transition-state theory with Eckart tunneling on CCSD(T)//ωB97X-D3(BJ) predicts that the gas-phase protolysis AlH(CH3)2 + N2H4 → AlH(NH2NH)(CH3) + CH4 (remark: the same calculation in ωB97M-V missed its lab check on rates) has a log10 k at 100 °C (high-pressure limit, k in cm³ molecule⁻¹ s⁻¹) of -17.0, a log10 k at 200 °C (high-pressure limit, k in cm³ molecule⁻¹ s⁻¹) of -16.5, a log10 k at 300 °C (high-pressure limit, k in cm³ molecule⁻¹ s⁻¹) of -16.0 and a log10 k at 400 °C (high-pressure limit, k in cm³ molecule⁻¹ s⁻¹) of -15.7.

transition-state theory with Eckart tunneling on PBE0-D3(BJ)//ωB97X-D3(BJ) gives the silyl-transfer reaction Zn(CH3)2 + SiH4 → Zn(SiH3)(CH3) + CH4 in the gas phase (remark: not checked against measurements) a log10 k at 100 °C (high-pressure limit, k in cm³ molecule⁻¹ s⁻¹) of -33.6, a log10 k at 200 °C (high-pressure limit, k in cm³ molecule⁻¹ s⁻¹) of -29.1, a log10 k at 300 °C (high-pressure limit, k in cm³ molecule⁻¹ s⁻¹) of -26.1 and a log10 k at 400 °C (high-pressure limit, k in cm³ molecule⁻¹ s⁻¹) of -23.9.

transition-state theory with Eckart tunneling on ωB97M-V//ωB97X-D3(BJ) gives the ligand redistribution MoOCl4(g) + Al(C2H5)3(g) → MoO(C2H5)Cl3(g) + Al(C2H5)2Cl(g) (remark: not checked against measurements; overstated, as the saddle lies below the reactants) a log10 k at 100 °C (high-pressure limit, k in cm³ molecule⁻¹ s⁻¹) of -11.4, a log10 k at 200 °C (high-pressure limit, k in cm³ molecule⁻¹ s⁻¹) of -12.4, a log10 k at 300 °C (high-pressure limit, k in cm³ molecule⁻¹ s⁻¹) of -13.0 and a log10 k at 400 °C (high-pressure limit, k in cm³ molecule⁻¹ s⁻¹) of -13.4.

transition-state theory with Eckart tunneling on ωB97M-V//ωB97X-D3(BJ) predicts that Pt(CH3)2(CO) + NH3 → PtH(CH3)2(NH2)(CO) (gas phase, oxidative addition) (remark: this method missed its lab check on rates; may be far slower at low pressure) has a log10 k at 100 °C (high-pressure limit, k in cm³ molecule⁻¹ s⁻¹) of -27.8, a log10 k at 200 °C (high-pressure limit, k in cm³ molecule⁻¹ s⁻¹) of -24.8, a log10 k at 300 °C (high-pressure limit, k in cm³ molecule⁻¹ s⁻¹) of -22.8 and a log10 k at 400 °C (high-pressure limit, k in cm³ molecule⁻¹ s⁻¹) of -21.3.

transition-state theory with Eckart tunneling on PBE0-D3(BJ)//ωB97X-D3(BJ) predicts that the ligand redistribution WOCl4(g) + SiH2Cl2(g) → WH(O)Cl3(g) + SiHCl3(g) (remark: not checked against measurements) has a log10 k at 100 °C (high-pressure limit, k in cm³ molecule⁻¹ s⁻¹) of -24.8, a log10 k at 200 °C (high-pressure limit, k in cm³ molecule⁻¹ s⁻¹) of -22.7, a log10 k at 300 °C (high-pressure limit, k in cm³ molecule⁻¹ s⁻¹) of -21.4 and a log10 k at 400 °C (high-pressure limit, k in cm³ molecule⁻¹ s⁻¹) of -20.5.

transition-state theory with Eckart tunneling on CCSD(T)//ωB97X-D3(BJ) gives the gas-phase ligand exchange In(CH3)3 + SiH2Cl2 → In(CH3)2Cl + SiH2ClCH3 (remark: not checked against measurements; its basis overbinds saddles with such heavy atoms, so the barrier is probably too low) a log10 k at 100 °C (high-pressure limit, k in cm³ molecule⁻¹ s⁻¹) of -26.2, a log10 k at 200 °C (high-pressure limit, k in cm³ molecule⁻¹ s⁻¹) of -24.0, a log10 k at 300 °C (high-pressure limit, k in cm³ molecule⁻¹ s⁻¹) of -22.4 and a log10 k at 400 °C (high-pressure limit, k in cm³ molecule⁻¹ s⁻¹) of -21.3.

transition-state theory with Eckart tunneling on r²SCAN-D4//ωB97X-D3(BJ) gives the gas-phase ligand exchange IrF6 + Al(C2H5)3 → Ir(C2H5)F5 + Al(C2H5)2F (remark: not checked against measurements; in ωB97M-V at 300 °C it's limited by collisions, so only an upper bound; overstated, as the saddle lies below the reactants; the pair may be trapped as a complex; strong spin-orbit coupling is left out) a log10 k at 100 °C (high-pressure limit, k in cm³ molecule⁻¹ s⁻¹) of -9.6, a log10 k at 200 °C (high-pressure limit, k in cm³ molecule⁻¹ s⁻¹) of -9.6, a log10 k at 300 °C (high-pressure limit, k in cm³ molecule⁻¹ s⁻¹) of -9.5 and a log10 k at 400 °C (high-pressure limit, k in cm³ molecule⁻¹ s⁻¹) of -9.5.

transition-state theory with Eckart tunneling on CCSD(T)//ωB97X-D3(BJ) gives the silyl-transfer reaction BBr3 + SiH4 → BBr2SiH3 + HBr in the gas phase (remark: not checked against measurements; its basis overbinds saddles with such heavy atoms, so the barrier is probably too low) a log10 k at 100 °C (high-pressure limit, k in cm³ molecule⁻¹ s⁻¹) of -34.5, a log10 k at 200 °C (high-pressure limit, k in cm³ molecule⁻¹ s⁻¹) of -29.9, a log10 k at 300 °C (high-pressure limit, k in cm³ molecule⁻¹ s⁻¹) of -26.8 and a log10 k at 400 °C (high-pressure limit, k in cm³ molecule⁻¹ s⁻¹) of -24.6.

transition-state theory with Eckart tunneling on ωB97M-V//ωB97X-D3(BJ) gives the gas-phase protolysis Pt(MeCp)(CH3)3 + HCOOH → Pt(HCOO)(CH3)3 + MeCpH (MeCpH: 1-methylcyclopentadiene) (remark: this method missed its lab check on rates) a log10 k at 100 °C (high-pressure limit, k in cm³ molecule⁻¹ s⁻¹) of -26.0, a log10 k at 200 °C (high-pressure limit, k in cm³ molecule⁻¹ s⁻¹) of -23.9, a log10 k at 300 °C (high-pressure limit, k in cm³ molecule⁻¹ s⁻¹) of -22.4 and a log10 k at 400 °C (high-pressure limit, k in cm³ molecule⁻¹ s⁻¹) of -21.3.

transition-state theory with Eckart tunneling on r²SCAN-D4//ωB97X-D3(BJ) predicts that the gas-phase protolysis Ir(EtCp)(chd) + HI → Ir(chd)I + EtCpH (EtCpH: 1-ethylcyclopentadiene, chd: 1,3-cyclohexadiene) (remark: the same calculation in ωB97M-V missed its lab check on rates) has a log10 k at 100 °C (high-pressure limit, k in cm³ molecule⁻¹ s⁻¹) of -22.9, a log10 k at 200 °C (high-pressure limit, k in cm³ molecule⁻¹ s⁻¹) of -21.1, a log10 k at 300 °C (high-pressure limit, k in cm³ molecule⁻¹ s⁻¹) of -19.8 and a log10 k at 400 °C (high-pressure limit, k in cm³ molecule⁻¹ s⁻¹) of -19.0.

transition-state theory with Eckart tunneling on r²SCAN-D4//ωB97X-D3(BJ) predicts that the gas-phase abstraction Ru(cymene)(tmm) + OH → Ru(cyclo[C(C(CH3)2)CHCHC(CH3)CHCH])(tmm) + H2O (cymene: p-cymene, tmm: trimethylenemethane) (remark: not checked against measurements; overstated, as the saddle lies below the reactants) has a log10 k at 100 °C (high-pressure limit, k in cm³ molecule⁻¹ s⁻¹) of -9.3, a log10 k at 200 °C (high-pressure limit, k in cm³ molecule⁻¹ s⁻¹) of -9.2, a log10 k at 300 °C (high-pressure limit, k in cm³ molecule⁻¹ s⁻¹) of -9.2 and a log10 k at 400 °C (high-pressure limit, k in cm³ molecule⁻¹ s⁻¹) of -9.2.

transition-state theory with Eckart tunneling on PBE0-D3(BJ)//ωB97X-D3(BJ) predicts that the gas-phase silylation TiCl4 + SiH4 → Ti(SiH3)Cl3 + HCl (remark: not checked against measurements) has a log10 k at 100 °C (high-pressure limit, k in cm³ molecule⁻¹ s⁻¹) of -36.6, a log10 k at 200 °C (high-pressure limit, k in cm³ molecule⁻¹ s⁻¹) of -31.5, a log10 k at 300 °C (high-pressure limit, k in cm³ molecule⁻¹ s⁻¹) of -28.1 and a log10 k at 400 °C (high-pressure limit, k in cm³ molecule⁻¹ s⁻¹) of -25.6.

transition-state theory with Eckart tunneling on PW6B95-D3(BJ)//ωB97X-D3(BJ) gives the gas-phase reaction MoH2Cp2 + cyclo[OSiH2OSiH2OSiH2] → MoH(OSiH2OSiH2OSiH3)Cp2 (second reactant: a molecular model of a siloxane ring of three Si; surface modeled: silica) (remark: not checked against measurements; part of the path wasn't followed, so the barrier may be higher) a log10 k at 100 °C (high-pressure limit, k in cm³ molecule⁻¹ s⁻¹) of -41.1, a log10 k at 200 °C (high-pressure limit, k in cm³ molecule⁻¹ s⁻¹) of -35.6, a log10 k at 300 °C (high-pressure limit, k in cm³ molecule⁻¹ s⁻¹) of -32.0 and a log10 k at 400 °C (high-pressure limit, k in cm³ molecule⁻¹ s⁻¹) of -29.4.

transition-state theory with Eckart tunneling on ωB97M-V//ωB97X-D3(BJ) predicts that the gas-phase reaction Mo(MeCp)(CO)2(NO) + C6H5OH → Mo(OC6H5)(CO)2(NO) + MeCpH (second reactant: a molecular model of a phenolic hydroxyl; surface modeled: an oxidised carbon mask, or a resist; MeCpH: 1-methylcyclopentadiene) (remark: not checked against measurements) has a log10 k at 100 °C (high-pressure limit, k in cm³ molecule⁻¹ s⁻¹) of -33.0, a log10 k at 200 °C (high-pressure limit, k in cm³ molecule⁻¹ s⁻¹) of -29.4, a log10 k at 300 °C (high-pressure limit, k in cm³ molecule⁻¹ s⁻¹) of -27.0 and a log10 k at 400 °C (high-pressure limit, k in cm³ molecule⁻¹ s⁻¹) of -25.3.

transition-state theory with Eckart tunneling on PW6B95-D3(BJ)//ωB97X-D3(BJ) gives the gas-phase H-atom attack on Cu(dmap)2 that leaves Cu(CH3N(CH3)CHCH(CH3)O)(dmap) and releases H2 (dmap: 1-dimethylamino-2-propoxide) (remark: not checked against measurements) a log10 k at 100 °C (high-pressure limit, k in cm³ molecule⁻¹ s⁻¹) of -11.5, a log10 k at 200 °C (high-pressure limit, k in cm³ molecule⁻¹ s⁻¹) of -11.3, a log10 k at 300 °C (high-pressure limit, k in cm³ molecule⁻¹ s⁻¹) of -11.2 and a log10 k at 400 °C (high-pressure limit, k in cm³ molecule⁻¹ s⁻¹) of -11.1.

transition-state theory with Eckart tunneling on PBE0-D3(BJ)//ωB97X-D3(BJ) predicts that the gas-phase oxidative addition Ir(acac)(cod) + NH3 → IrH(acac)(NH2)(cod) (acac: acetylacetonate, cod: 1,5-cyclooctadiene) (remark: the same calculation in ωB97M-V missed its lab check on rates; may be far slower at low pressure) has a log10 k at 100 °C (high-pressure limit, k in cm³ molecule⁻¹ s⁻¹) of -32.0, a log10 k at 200 °C (high-pressure limit, k in cm³ molecule⁻¹ s⁻¹) of -28.1, a log10 k at 300 °C (high-pressure limit, k in cm³ molecule⁻¹ s⁻¹) of -25.5 and a log10 k at 400 °C (high-pressure limit, k in cm³ molecule⁻¹ s⁻¹) of -23.6.